| crystal | case | method | remark | result |
|---|---|---|---|---|
| a-InGaZnO₄ cooled at a rate of 3 × 10¹² K/s | O atom (bonded to 2 In and 1 Ga; 3.75 Å from the defect) at an O vacancy (charge 0; the missing O was bonded to 1 In, 1 Ga and 2 Zn; nearest metals Ga at 1.7 Å, Zn at 1.7 Å, In at 2.6 Å, Zn at 2.8 Å and Ga at 3.7 Å) | HSE06 on r²SCAN geometries | such values missed their lab check; a learned potential made the glass; the sign means little, as η is near 1 | nuclear quadrupole coupling constant C_Q of ¹⁷O -3.17 MHz |
| amorphous Ga2O3 | O atom (bonded to 3 Ga at 1.81 to 1.88 Å), defect-free, quenched sample 3 | HSE06 on r²SCAN geometries | such values missed their lab check; a learned potential made the glass | nuclear quadrupole coupling constant C_Q of ¹⁷O 5.48 MHz |
| a-InGaZnO (In:Ga:Zn = 2:1:1) | O atom (bonded to 2 In and 2 Ga at 1.85 to 2.43 Å), defect-free, quenched sample 7 | HSE06 on r²SCAN geometries | such values missed their lab check; a learned potential made the glass | nuclear quadrupole coupling constant C_Q of ¹⁷O -3.41 MHz |
| a-InGaZnO (In:Ga:Zn = 2:1:2) | O atom (bonded to 1 Ga and 2 Zn at 1.80 to 1.94 Å), defect-free, quenched sample 4 | r²SCAN | such values missed their lab check; a learned potential made the glass; the sign means little, as η is near 1 | nuclear quadrupole coupling constant C_Q of ¹⁷O 4.88 MHz; quadrupole asymmetry parameter η 0.93 |
| a-InZnO (In:Zn = 1:1) | O atom (bonded to 3 In and 1 Zn; to 2 In and 1 Zn without the defect; 3.62 Å from the defect) at interstitial H (charge -1; as a hydroxyl; nearest metals In at 2.6 Å, In at 2.6 Å, Zn at 2.7 Å, In at 2.7 Å and Zn at 2.7 Å) | r²SCAN | such values missed their lab check; a learned potential made the glass; the structure isn't a minimum in HSE06; it may ionize in a larger cell; metals trap two of the electrons, and in HSE06 such forms are almost never as stable as charge +1; includes a lasting rearrangement of the glass; the sign means little, as η is near 1 | nuclear quadrupole coupling constant C_Q of ¹⁷O 2.56 MHz; quadrupole asymmetry parameter η 0.91 |
| a-InZnO (In:Zn = 2:1) | O atom (bonded to 1 In and 2 Zn; 3.97 Å from the defect) at an O vacancy holding one H (charge +1; as H on metal; the missing O was bonded to 3 In and 1 Zn; nearest metals Zn at 2.2 Å, In at 2.2 Å, In at 2.3 Å, In at 2.3 Å and Zn at 3.4 Å) | LAK on r²SCAN geometries | such values missed their lab check; a learned potential made the glass | nuclear quadrupole coupling constant C_Q of ¹⁷O 3.75 MHz |
| amorphous In-Ga-Zn oxide (In:Ga:Zn = 1:2:1) | O atom (bonded to 1 In and 2 Ga; 3.03 Å from the defect) at an O vacancy holding one H (charge +1; as H on metal; the missing O was bonded to 3 In and 1 Ga; nearest metals In at 1.9 Å, In at 2.5 Å, In at 2.6 Å, Ga at 2.7 Å and Zn at 3.0 Å) | HSE06 on r²SCAN geometries | such values missed their lab check; a learned potential made the glass; includes a lasting rearrangement of the glass | nuclear quadrupole coupling constant C_Q of ¹⁷O 5.81 MHz |